crystal  space group  method  result
Cs2BaCd2O4  No. 12  r²SCAN  NN Cd–O separation 2.10 Å; NN Ba–O separation 2.70 Å; NN Cs–O separation 3.04 Å
HfZrCu  No. 123  r²SCAN  NN Hf–Cu separation 2.83 Å; NN Zr–Cu separation 2.86 Å
BaCoGa6  No. 123  r²SCAN  NN Co–Ga separation 2.55 Å; smallest gallium–gallium separation d_min 2.56 Å; NN Ba–Ga separation 3.36 Å
Cu2Mn2O7  No. 43  r2SCAN+U  NN Mn–O separation 1.64 Å; NN Cu–O separation 1.91 Å